Computed values

formula & case & theory & remark & result \\
\hline
N_O defect near the interface between amorphous Al$_{2}$O$_{3}$ and the amorphous InGaZnO$_{4}$ beneath it & 2.5 Å into the a-InGaZnO$_{4}$ from interface 1 & r2SCAN meta-GGA & one site in one model; shallow levels aren't counted; includes a wider rearrangement of the stack; a more oxidized form may be more stable & energetically favored charge state with the Fermi level at the top of the valence band of amorphous InGaZnO$_{4}$ 5 e \\
N-decorated O vacancy near the interface of amorphous SiO$_{2}$ on amorphous InGaZnO$_{4}$ (interface model 2) & 2.3 Å into the a-InGaZnO$_{4}$ from interface 1 & TASK & one site in one model; shallow levels aren't counted; the defect moves or rebonds away from this site; includes a wider rearrangement of the stack; a more oxidized form may be more stable & energetically favored charge state with the Fermi level at the top of the valence band of amorphous InGaZnO$_{4}$ 5 e \\
substitutional C on an O site with added H near the amorphous HfO$_{2}$/amorphous InGaZnO$_{4}$ interface & 1.0 Å into the a-InGaZnO$_{4}$ from interface 2 & TASK & one site in one model; shallow levels aren't counted; the passivant doesn't stay bonded at the defect; includes a wider rearrangement of the stack & energetically favored charge state with the Fermi level at the top of the valence band of amorphous InGaZnO$_{4}$ 7 e; stable charge q with the Fermi energy at the amorphous InGaZnO$_{4}$ conduction-band edge -1 e \\